sX-LDA gives Fr1 Lu1 S2 (11-20) (R-3m) (7.9 Å slab) a conduction band minimum below the vacuum level of 2.07 eV.
PBEsol predicts that Cd2 Hg1 Mg1 Te4 (11-20) (R3m) (11.5 Å slab) has a conduction band minimum below the vacuum level of 4.06 eV.
PBEsol+D3(BJ) predicts that a sheet of S4 Sn1 Te1 (Pmn21) (3 monolayers) has a conduction band minimum below the vacuum level of 5.19 eV.
r²SCAN predicts that a sheet of Hf2 Pt1 Se3 Te3 has a conduction band minimum below the vacuum level of 4.52 eV.